At the r2SCAN meta-GGA level, LiBa2AlSi2 in Ibam shows an electrons per atom (filled shells, Ba 5p) of 6.0, a band centre from the Fermi level (filled shells, Ba 5p) of -14.11 eV, an electrons per atom (filled shells, Al 3p) of 2.2, a band centre from the Fermi level (filled shells, Al 3p) of -4.12 eV, an electrons per atom (filled shells, Si 3p) of 3.9 and a band centre from the Fermi level (filled shells, Si 3p) of -1.85 eV.

According to r2SCAN+rVV10, AgAuBi6 in R-3 has an electrons per atom (filled shells, Bi 6p) of 3.2 and a band centre from the Fermi level (filled shells, Bi 6p) of -2.92 eV.

At the r2SCAN+rVV10 level, Rb2TaOCl5 in I4mm shows an electrons per atom (filled shells, Cl 3p) of 5.5 and a band centre from the valence band top (filled shells, Cl 3p) of -1.68 eV.

According to r2SCAN meta-GGA, Zn2InCr3S8 in R-3m has an electrons per atom (filled shells, Zn 3d) of 10, a band centre from the valence band top (filled shells, Zn 3d) of -6.43 eV, an electrons per atom (filled shells, In 5s) of 0.9, a band centre from the valence band top (filled shells, In 5s) of -6.44 eV, an electrons per atom (filled shells, In 5p) of 1.6 and an electrons per atom (filled shells, Cr 3d) of 4.6.

According to r2SCAN+U, Mn2ZrSnO6 in R3 has an electrons per atom (filled shells, Sn 5p) of 0.9, a band centre from the valence band top (filled shells, Sn 5p) of -5.02 eV, an electrons per atom (filled shells, O 2p) of 5.1 and a band centre from the valence band top (filled shells, O 2p) of -3.31 eV.

At the r2SCAN meta-GGA level, Sr2LaZn2 in P4/mbm shows an electrons per atom (filled shells, La 5d) of 3.1, a band centre from the Fermi level (filled shells, La 5d) of -1.03 eV, an electrons per atom (filled shells, La 4f) of 0.1, a band centre from the Fermi level (filled shells, La 4f) of -0.62 eV, an electrons per atom (filled shells, Zn 3d) of 10 and a band centre from the Fermi level (filled shells, Zn 3d) of -7.26 eV.

According to r2SCAN meta-GGA, RbAlW2O8 in P-3m1 has an electrons per atom (filled shells, O 2p) of 4.9 and a band centre from the valence band top (filled shells, O 2p) of -2.07 eV.

At the r2SCAN meta-GGA level, LuBi2O4Cl in P4/mmm shows an electrons per atom (filled shells, Lu 5d) of 1.1, a band centre from the valence band top (filled shells, Lu 5d) of -3.18 eV, an electrons per atom (filled shells, Lu 4f) of 14, a band centre from the valence band top (filled shells, Lu 4f) of -2.17 eV, an electrons per atom (filled shells, Bi 6s) of 1.7 and a band centre from the valence band top (filled shells, Bi 6s) of -8.27 eV.

At the r2SCAN meta-GGA level, Zr6C2NS3 in C2/m shows an electrons per atom (filled shells, Zr 4d) of 2.8, a band centre from the Fermi level (filled shells, Zr 4d) of -3.63 eV, an electrons per atom (filled shells, C 2p) of 3.3, a band centre from the Fermi level (filled shells, C 2p) of -3.85 eV, an electrons per atom (filled shells, N 2p) of 4.1 and a band centre from the Fermi level (filled shells, N 2p) of -5.26 eV.

At the r2SCAN meta-GGA level, MoFe14Ga in Cmmm shows an electrons per atom (filled shells, Ga 4p) of 2.9 and a band centre from the Fermi level (filled shells, Ga 4p) of -3.86 eV.

According to r2SCAN meta-GGA, CoNiP2 in Pmc2_1 has an electrons per atom (filled shells, Co 3d) of 8.0, a band centre from the Fermi level (filled shells, Co 3d) of -2.59 eV, an electrons per atom (filled shells, Ni 3d) of 8.8, a band centre from the Fermi level (filled shells, Ni 3d) of -3.09 eV, an electrons per atom (filled shells, P 3p) of 3.6 and a band centre from the Fermi level (filled shells, P 3p) of -5.22 eV.

At the r2SCAN meta-GGA level, Li8GdO6 in R-3 shows an electrons per atom (filled shells, Gd 5d) of 1.4, a band centre from the Fermi level (filled shells, Gd 5d) of -2.21 eV, an electrons per atom (filled shells, Gd 4f) of 7.0, a band centre from the Fermi level (filled shells, Gd 4f) of -2.20 eV, an electrons per atom (filled shells, O 2p) of 5.2 and a band centre from the Fermi level (filled shells, O 2p) of -1.45 eV.

At the r2SCAN meta-GGA level, TiFeRuRh in F-43m shows an electrons per atom (filled shells, Ti 3d) of 2.8, a band centre from the Fermi level (filled shells, Ti 3d) of -2.77 eV, an electrons per atom (filled shells, Fe 3d) of 6.4, a band centre from the Fermi level (filled shells, Fe 3d) of -4.06 eV, an electrons per atom (filled shells, Ru 4d) of 7.5 and a band centre from the Fermi level (filled shells, Ru 4d) of -2.72 eV.

According to r2SCAN meta-GGA, Y2IrGe2 in C2/m has an electrons per atom (filled shells, Ge 4p) of 3.0 and a band centre from the Fermi level (filled shells, Ge 4p) of -3.09 eV.

According to r2SCAN meta-GGA, cubic double perovskite Ba2GdNbO6 has an electrons per atom (filled shells, Ba 5p) of 5.9, a band centre from the valence band top (filled shells, Ba 5p) of -11.07 eV, an electrons per atom (filled shells, Gd 5d) of 1.4, a band centre from the valence band top (filled shells, Gd 5d) of -2.48 eV, an electrons per atom (filled shells, Gd 4f) of 7.1 and a band centre from the valence band top (filled shells, Gd 4f) of -1.70 eV.

According to r2SCAN+rVV10, FrAtBr2 in R-3m has an electrons per atom (filled shells, At 6p) of 4.8, a band centre from the valence band top (filled shells, At 6p) of -1.74 eV, an electrons per atom (filled shells, Br 4p) of 5.5 and a band centre from the valence band top (filled shells, Br 4p) of -1.98 eV.

At the r2SCAN+rVV10 level, Y5AlBi2 in Pbam shows an electrons per atom (filled shells, Bi 6p) of 3.8 and a band centre from the Fermi level (filled shells, Bi 6p) of -3.07 eV.

According to r2SCAN meta-GGA, Sr2AuGa5 in Cmcm has an electrons per atom (filled shells, Au 5d) of 9.7, a band centre from the Fermi level (filled shells, Au 5d) of -4.89 eV, an electrons per atom (filled shells, Ga 4s) of 1.2, a band centre from the Fermi level (filled shells, Ga 4s) of -6.28 eV, an electrons per atom (filled shells, Ga 4p) of 2.3 and a band centre from the Fermi level (filled shells, Ga 4p) of -3.08 eV.

At the r2SCAN meta-GGA level, Ca2Ni3AlGe4 in P-4m2 shows an electrons per atom (filled shells, Ni 3d) of 8.9, a band centre from the Fermi level (filled shells, Ni 3d) of -1.99 eV, an electrons per atom (filled shells, Al 3p) of 2.3, a band centre from the Fermi level (filled shells, Al 3p) of -4.46 eV, an electrons per atom (filled shells, Ge 4s) of 1.5 and a band centre from the Fermi level (filled shells, Ge 4s) of -8.93 eV.

At the r2SCAN meta-GGA level, La2MnRh3As4 in P-4m2 shows an electrons per atom (filled shells, Rh 4d) of 8.3, a band centre from the Fermi level (filled shells, Rh 4d) of -2.80 eV, an electrons per atom (filled shells, As 4s) of 1.5, a band centre from the Fermi level (filled shells, As 4s) of -11.76 eV, an electrons per atom (filled shells, As 4p) of 3.5 and a band centre from the Fermi level (filled shells, As 4p) of -4.03 eV.

According to r2SCAN meta-GGA, La4Ni2GaGe4 in C2/m has an electrons per atom (filled shells, Ge 4p) of 2.9 and a band centre from the Fermi level (filled shells, Ge 4p) of -2.42 eV.

At the r2SCAN meta-GGA level, Gd2Ni3Si5 in Ibam shows an electrons per atom (filled shells, Si 3p) of 2.9 and a band centre from the Fermi level (filled shells, Si 3p) of -4.18 eV.

At the r2SCAN meta-GGA level, Gd3MnAlS7 in P6_3 shows an electrons per atom (filled shells, Gd 5d) of 1.8, an electrons per atom (filled shells, Gd 4f) of 7.1, a band centre from the valence band top (filled shells, Gd 4f) of -5.04 eV, an electrons per atom (filled shells, Mn 3d) of 5.3, a band centre from the valence band top (filled shells, Mn 3d) of -2.68 eV and an electrons per atom (filled shells, Al 3p) of 1.6.

According to r2SCAN meta-GGA, perovskite CdSnO3 has an electrons per atom (filled shells, O 2p) of 5.1 and a band centre from the valence band top (filled shells, O 2p) of -2.04 eV.